Formula & Space group & System & Method & Result \\
\hline
NiMn2Cr2Se6 & R-3 & - & r²SCAN & density 5.74 g/cm³; energy above competing phases 33 meV/atom; cohesive energy 3.79 eV/atom \\
Hf2Zr3N6 & C2/m & - & r²SCAN & magnetic moment 0.00 μB per atom \\
RbTl4Cl5 & Pmn21 & - & r²SCAN+rVV10 & magnetic moment 0.00 μB per atom \\
YFe2B2 & I4/mmm & compare: mixture & PBEsol against the same mixture & energy in PBEsol above the mixture of its competing phases -75 meV per atom \\
CsTaB2O6 & Pmn21 & - & r²SCAN & magnetic moment 0.00 μB per atom \\
KCdCl3 & Pnma & - & HSE & calculated least direct gap 5.23 eV \\
Rb2PdI5 & P4/mmm & - & r²SCAN+rVV10 & density 4.57 g/cm³; energy above competing phases 24 meV/atom; cohesive energy 2.62 eV/atom \\
KCd2ScTe4 & P-3m1 & - & r²SCAN & magnetic moment 0.00 μB per atom \\